Calculated properties

formula, symmetry, case, theory, remark, result, measured
PtNiSi2, "Pmc21, No. 26", -0.75% biaxial strain parallel to (001), PET-OMat-S (machine-learned potential), -, volume 14 Å³/atom, -
GaAs (gallium arsenide), -, +1.5% biaxial strain parallel to (001), HSE06@PBE, -, theoretical smallest direct gap 0.975 eV, "unstrained GaAs (ZnS type, F-43m): band gap = 1.35 eV (298 K)"
TiGe2TaO6, "P4/mmm, No. 123", -, MACE-MPA-0 (machine-learned potential), without LO-TO splitting, highest zone-center phonon frequency 739 cm-1, -
HfZrSeS3O2, -, "sheet, -1% biaxial strain in its plane", HSEsol, -, theoretical band gap 2.1 eV, -
HfSiO4 (hafnium silicate), "F-43m, No. 216", -, DFT-PBEsol, -, lowest optical phonon at the zone centre (negative if imaginary) 54.28 cm⁻¹; mean electronic relative permittivity 2.243; long-wavelength refractive index (mean over directions) 1.498; birefringence (extraordinary less ordinary index) 0.000, HfSiO4 (phase not stated): electronic permittivity = 3.8
CdZnGe4O10, Amm2, "-2.4% biaxial strain in the (001) plane, other dimensions held", DFT-PBEsol, -, "energy relative to the unstrained cell 16.91 meV/atom; mean in-plane stress, positive in tension -10.27 GPa", -
Ti5Al2C3, R-3m, +0.5% uniaxial strain along [0001], DFT-PBE, -, volume 13 Å³/atom, -
GeSi2O6, "C222, No. 21", -1% biaxial strain parallel to (001), DFT-PBEsol, -, longest distance from Si to its first shell of neighbours 1.619 Å; strain normal to the (001) plane 1.233 %, -
Hf2ZrCN2, "Imm2, No. 44", -, DFT (LDA), -, volume 12 Å³/atom, -
NbW, "Cmmm, No. 65", -, DFT-PBE, -, density 13.59 g/cm³; mean distance to the nearest neighbour 2.795 Å; lattice constant a 3.236 Å; lattice constant b 4.559 Å; lattice constant c 4.585 Å; mean distance from the W site to its 8 nearest neighbours 2.801 Å, -
Ag5PS4I2, Amm2, +1% biaxial strain in the (001) plane, DFT-PBEsol, -, longest distance from I to its first shell of neighbours 3.161 Å; strain normal to the (001) plane -1.700 %, -
rock-salt ScC, Fm-3m, -, DFT-PBEsol, -, density of states within about 0.2 eV of the Fermi level 0.683 states/eV per atom; mean Fermi velocity 5.823 10⁵ m/s, -